DFT results

PBEsol ΔSCF on HSE06 geometries predicts that an Al atom (bonded to 4 N at 1.89 to 1.91 Å; 3.3 Å from the defect's centre; 3.3 Å into the Al0.25Ga0.75N from the interface at the metal face (0001) of Al0.25Ga0.75N) at interstitial H (charge +1; 1.4 Å into the Al0.25Ga0.75N from the interface at the metal face (0001) of Al0.25Ga0.75N) in a stack of Si3N4 on the polar faces of Al0.25Ga0.75N (remark: atoms' shifts narrowly missed their lab check; one small model of the interface; the frozen core made Al's shifts 12% off in test molecules) has an Al 2p binding energy shift referenced to the average in the interior of defect-free Al0.25Ga0.75N of 0.33 eV, an initial-state contribution to the Al 2p core-level shift relative to the mean line position inside defect-free Al0.25Ga0.75N of 0.35 eV and a final-state shift ΔE_fin(Al 2p) relative to the defect-free Al0.25Ga0.75N interior mean of -0.02 eV.